Simulation summary

r2SCAN run on rock-salt scandium monosulfide finished: electronic DOS in a window of about ±0.2 eV centered on the Fermi energy = 0.515 states/eV per atom, average Fermi velocity = 7.505 10⁵ m/s, direction-averaged Drude plasma frequency = 6.707 eV, ρ0λ averaged over transport directions = 8.659 10⁻¹⁶ Ω m²
PBE+D4 run on LiNO3 (space group R-3c), +1.6% biaxial strain in the (0001) plane finished: average volume per atom = 10.1 Å³/atom
HSE06 run on C1 N2 Nb2 Ti1 (space group P-6m2) finished: calculated electronic band gap = 0.00 eV
PBEsol run on hexagonal niobium diboride (remark: doubtful) finished: electrical resistivity at 300 K = 8.6 μΩ·cm [experiment: resistivity 12 μΩ cm (293 K)]